Simulation summary

At the PBEsol on rescaled r2SCAN geometries level, cleavage along a (10-10) plane decorated with Ni interstitials in hexagonal aluminum nitride AlN (space group P6₃mc, hexagonal) (wurtzite-type, 1 Ni per 4 planar primitive cells (1.62 at./nm²), electrically neutral cell, fracture through the 1.79 Å gap between atomic planes, Al and N in the outermost layer of each face) (remark: not checked against measurements; may be of another magnetic state; may depend on the slab's thickness) shows a segregation energy per Ni atom from the bulk to the relaxed fracture surface (negative for an embrittler) of -2.59 eV, a relative shift of the relaxed separation work from the pure-crystal value of -14.3 % and an energy per unit cross-sectional area to cleave into two relaxed surfaces of 4.02 J/m^2.